Simulation summary

Q: What does GGA-PBEsol give for the (010) surface of CdP4 (P21/c) (film thickness 7.7 Å) (remark: doubtful: the cells may differ in a second way, such as a distortion that only some of them made, so their differences needn't come from the stated change)?
A: The electron affinity χ is 4.4 eV.

Q: What does LDA give for the (100) surface of MnVSi2 (P21) (film thickness 4.6 Å)?
A: The electron affinity χ is 4.8 eV.